Calculated properties

half-Heusler MgCuBi (F4̄3m) by DFT-PBEsol => mean atomic volume 21.2 A^3/atom
Rb₂SbBr₅ (I4mm) by r2SCAN+rVV10 => mean atomic volume 36.3 A^3/atom